Simulation summary

| Formula | System | Theory | Remark | Result |
|---|---|---|---|---|
| Si(100)-(2×1), with one Br on each dimer atom | one impact of a neutral 25 eV Ar atom, incident along the normal, on a line that passes 0.53 Å from Si 2.5 Å below the top and 1.39 Å from Si 3.8 Å below the top, slab at 0 K | r2SCAN molecular dynamics | one trajectory, not a mean | kinetic energy of the remaining atoms at the end of the simulation (540 fs) 6.48 eV; potential energy change at the end of the simulation (540 fs) 7.98 eV; E_diss (damping into the surrounding solid, end of the 540 fs run) 9.16 eV |
| clean (100)-oriented tungsten surface | one impact of a neutral 15 eV He atom, incident along the normal, on a line that passes 1.18 Å from W at the top and 1.79 Å from W at the top, slab at 0 K | r2SCAN molecular dynamics | one trajectory, not a mean | kinetic energy of the remaining atoms at the end of the simulation (114 fs) 0.59 eV; potential energy change at the end of the simulation (114 fs) 0.68 eV; E_diss (damping into the surrounding solid, end of the 114 fs run) 0.05 eV |
| clean (111)-oriented platinum surface | one impact of a neutral 6.8 eV Xe atom, incident at 30° from the normal, on a line that passes 1.76 Å from Pt at the top and 1.02 Å from Pt at the top, slab at 0 K | r2SCAN molecular dynamics | one trajectory, not a mean | kinetic energy of the remaining atoms at the end of the simulation (420 fs) 1.28 eV; potential energy change at the end of the simulation (420 fs) 1.53 eV; E_diss (damping into the surrounding solid, end of the 420 fs run) 1.19 eV |
| graphite(0001) surface | one impact of a neutral 42 eV Ar atom, incident along the normal, aimed at a point 0.1 Å from the middle of the widest gap between the top atoms, on a line that passes 1.32 Å from C at the top and 1.36 Å from C at the top, slab at 0 K | r2SCAN molecular dynamics | the total energy wasn't well conserved; the whole top sheet rose, which only so small a cell allows; one trajectory, not a mean | kinetic energy of the remaining atoms at the end of the simulation (380 fs) 10.06 eV; potential energy change at the end of the simulation (380 fs) 13.66 eV; E_diss (damping into the surrounding solid, end of the 380 fs run) 15.16 eV |
| clean monoclinic HfO2(-111) surface | one impact of a neutral 35 eV Ar atom, incident along the normal, on a line that passes 0.80 Å from O 1.2 Å below the top and 1.59 Å from Hf 1.2 Å below the top, slab at 0 K | r2SCAN molecular dynamics | one trajectory, not a mean | kinetic energy of the remaining atoms at the end of the simulation (371 fs) 9.95 eV; potential energy change at the end of the simulation (371 fs) 12.34 eV; E_diss (damping into the surrounding solid, end of the 371 fs run) 10.74 eV |
| bare Cu(111) | one impact of a neutral 35 eV Ar atom, incident along the normal, on a line that passes 0.71 Å from Cu at the top and 1.90 Å from Cu at the top, slab at 0 K | r2SCAN molecular dynamics | one trajectory, not a mean | kinetic energy of the remaining atoms at the end of the simulation (178 fs) 9.86 eV; potential energy change at the end of the simulation (178 fs) 13.06 eV; E_diss (damping into the surrounding solid, end of the 178 fs run) 6.06 eV |
| Si0.5Ge0.5(100)-2×1 passivated with one chlorine atom per dimer atom | one impact of a neutral 25 eV Ar atom, incident along the normal, aimed at a point 0.1 Å from the middle of the widest gap between the top atoms, on a line that passes 1.85 Å from Ge 1.2 Å below the top and 0.23 Å from Ge 2.5 Å below the top, slab at 0 K | r2SCAN molecular dynamics | one trajectory, not a mean | kinetic energy of the remaining atoms at the end of the simulation (397 fs) 3.26 eV; potential energy change at the end of the simulation (397 fs) 10.55 eV; E_diss (damping into the surrounding solid, end of the 397 fs run) 8.69 eV |
| single MoS2 sheet | one impact of a neutral 5 eV Cl atom, incident along the normal, aimed at a point 0.1 Å from the highest Mo atom, on a line that passes 1.77 Å from S at the top and 1.80 Å from S at the top, slab at 0 K | r2SCAN molecular dynamics | one trajectory, not a mean | kinetic energy of the remaining atoms at the end of the simulation (222 fs) 1.75 eV; potential energy change at the end of the simulation (222 fs) 1.74 eV; E_diss (damping into the surrounding solid, end of the 222 fs run) 0.06 eV |